{"formula": "Ba₂Sr₃V₃O₁₃", "sg": "P-3", "xc": "r2SCAN+U", "net moment [μB per atom]": 0.00}
{"formula": "La₂SnOS₄", "sg": "Pbam", "xc": "r2SCAN+rVV10", "net moment [μB per atom]": 0.00}
{"formula": "Ni17O16", "sg": "R3m", "xc": "r²SCAN", "net moment [μB per atom]": 0.00}
{"formula": "LiBa2AgTe2F2", "sg": "P-4m2", "xc": "HSE", "net moment [μB per atom]": 0.00}